{"formula": "tetragonal TaCo4Ge5", "sg": "No. 123", "xc": "optB86b-vdW", "net magnetization [μB per atom]": 0.2}
{"formula": "orthorhombic Li2InNiF8", "sg": "No. 65", "xc": "PBEsol+SOC", "net magnetization [μB per atom]": 0.1}
{"formula": "tetragonal Fe4Pt4Ni", "sg": "No. 139", "case": "P = 8 GPa", "xc": "HSE", "net magnetization [μB per atom]": 1.7}
{"formula": "tetragonal RbMnBi", "sg": "No. 129", "xc": "rMS-RPBEl", "remark": "not the ground state", "net magnetization [μB per atom]": 1.6}
{"formula": "orthorhombic Mg2VO3", "sg": "No. 71", "xc": "r²SCAN", "net magnetization [μB per atom]": 0.0}
{"formula": "orthorhombic Mn2Zn5Ga", "sg": "No. 55", "xc": "GGA-PBEsol", "net magnetization [μB per atom]": 0.6}
{"formula": "tetragonal Tl2VI5Br", "sg": "No. 107", "case": "constrained to the Cs2VI5Br lattice", "xc": "r²SCAN", "net magnetization [μB per atom]": 0.1}
{"formula": "orthorhombic TaWV2S8", "sg": "No. 25", "case": "ferromagnetic configuration", "xc": "HSE06+D3(BJ)", "net magnetization [μB per atom]": 0.2}
{"formula": "hexagonal perovskite CsVCl3", "xc": "HLE17", "net magnetization [μB per atom]": 0.6}
{"formula": "Cu6MnO8", "sg": "Fm-3m", "xc": "DFT-LDA", "net magnetization [μB per atom]": 0.1}
{"formula": "wolframite NiWO4", "xc": "LDA+U", "net magnetization [μB per atom]": 0.3}
{"formula": "rhombohedral Ti3VTe6", "sg": "No. 148", "xc": "HISS", "net magnetization [μB per atom]": 0.5}
{"formula": "MnRh2Ga4", "sg": "P4/mmm", "xc": "BEEF-vdW", "net magnetization [μB per atom]": 0.0}
{"formula": "monoclinic GdAg2Zn", "sg": "No. 15", "xc": "GGA-PBEsol", "net magnetization [μB per atom]": 1.8}
{"formula": "orthorhombic Mn3Fe2Ni2", "sg": "No. 44", "case": "P = 15 GPa", "xc": "HSE", "net magnetization [μB per atom]": 2.5}
{"formula": "cubic NpB12", "sg": "No. 225", "xc": "HISS", "net magnetization [μB per atom]": 0.2}